At the SCAN level, MnBiSbO6 in P312 (remark: doubtful: it includes the strain energy of another functional's geometry) shows a mixing energy relative to MnSb2O6 and MnBi2O6 in the P-31m structure of 40.13 meV/atom.